HSE06 hybrid DFT predicts that Si on Al's site in a stack of amorphous Al2O3 between Mo(110) electrodes with 6.2 more O per nm² (2.9 Å from the electrode's outer plane at interface 1, at a site bonded to 5 O, 8.9×10¹³ per cm²) (remark: one site in one model; includes another atom's leaving its site) has a Bader electrons gained by the electrode from the defect of 0.41 and a net Bader charge of the Si atom of 3.31 e.

LAK predicts that interstitial hydrogen in a stack of amorphous Al2O3 sandwiched between Ru(0001) electrodes (9.0 Å from the electrode's outer plane at interface 2, in the amorphous Al2O3, 10.5×10¹³ per cm²) (remark: one site in one model) has a Bader electrons gained by the electrode from the defect of 0.80 and a net Bader charge of the H atom of 0.63 e.

DFT (PBEsol) predicts that Mg on Hf's site in a stack of monoclinic HfO2(010) between TiN(001) electrodes with 3.7 more O per nm² (3.2 Å from the electrode's outer plane at interface 1, in the monoclinic HfO2, at a site bonded to 6 O, 9.4×10¹³ per cm²) (remark: one site in one model) has a Bader electrons gained by the electrode from the defect of -0.66 and a net Bader charge of the Mg atom of 1.74 e.

LAK predicts that an oxygen vacancy in an O-rich W(110)/a-Al2O3/W(110) stack (6.2 additional O per nm²) (7.5 Å from the electrode's outer plane at interface 1, in the amorphous Al2O3, at a site bonded to 3 Al, 8.8×10¹³ per cm²) (remark: one site in one model; unstable Bader basins) has a Bader electrons gained by the electrode from the defect of 1.02.

HSE06 hybrid DFT gives Y on Hf's site in a stack of orthorhombic Hf0.5Zr0.5O2 between TiN(111) electrodes with 5.6 more O per nm² (2.9 Å from the electrode's outer plane at interface 1, at a site bonded to 7 O, 6.3×10¹³ per cm²) (remark: one site in one model; run without spin) a Bader electrons gained by the electrode from the defect of -0.41 and a net Bader charge of the Y atom of 2.18 e.

HSE06 hybrid DFT predicts that O interstitial in an electrode/dielectric/electrode stack of amorphous HfO2 between Ti3AlC(001) (1.2 Å from the electrode's outer plane at interface 1, 7.2×10¹³ per cm²) (remark: one site in one model; run without spin) has a Bader electrons gained by the electrode from the defect of -1.10 and a net Bader charge of the O atom of -1.53 e.

HSE06 hybrid DFT gives H_O in the TiN(001)–m-ZrO2(010)–TiN(001) capacitor stack (1.8 Å from the electrode's outer plane at interface 1, at a site bonded to 1 Ti + 2 Zr, 9.2×10¹³ per cm²) (remark: one site in one model) a Bader electrons gained by the electrode from the defect of 0.30 and a net Bader charge of the H atom of -0.66 e.

HSE06 hybrid DFT gives Al on Hf's site in a stack of monoclinic HfO2(001) between TaN(001) electrodes (8.8 Å from the electrode's outer plane at interface 2, in the monoclinic HfO2, at a site bonded to 7 O, 7.5×10¹³ per cm²) (remark: one site in one model; another charge is nearly as low) a Bader electrons gained by the electrode from the defect of 0.07, a distance from the Al atom to its nearest bonded neighbour, O of 1.83 angstrom and a net Bader charge of the Al atom of 2.58 e.